With r2SCAN, we obtain for the (11-20) surface plane of Mo6Ta2Ti (P-31m, no. 162) (t_film = 7.7 Å) an E_vac − EF of 4.01 eV. Calculations on a (10-10) film of ZnRhY (around 12 Å in thickness, indices relative to the ordered structure's axes) with BEEF-vdW yield an E_vac − EF of 3.31 eV. Calculations on the (001) surface plane of PdGeBi (C2/m, no. 12) (t_film = 15.0 Å) with r2SCAN (remark: doubtful) yield an E_vac − EF of 4.15 eV. Calculations on the (010) surface plane of In5Rh2Ba (Immm, no. 71) (t_film = 11.7 Å) with r2SCAN yield an E_vac − EF of 3.68 eV. Calculations on a (11-20) film of FePt2Au (about 8 Å thick, with Cu for the outermost Au) with LDA yield an E_vac − EF of 4.93 eV. Calculations on the (001) surface plane of Au6RhZr2 (C2/m, no. 12) (t_film = 12.5 Å) with LDA yield an E_vac − EF of 5.05 eV. Calculations on the (11-20) surface plane of GaZnTi (P63/mmc, no. 194) (t_film = 4.2 Å) with PBEsol yield an E_vac − EF of 4.58 eV. Calculations on the (001) surface of Nb5Se4 (I4/m) (5.1 Å film) with HSE06 yield an E_vac − EF of 3.76 eV.